Calculated properties

Q: What does DFT-HSE06 give for CsSrPuCl6 [P-31c, No. 163]?
A: The calculated energy band gap is 3.72 eV.

Task: estimate the DFT-r2SCAN result for Cs3PbF6 [P2_1/c, No. 14].
Answer: calculated energy band gap 0.62 eV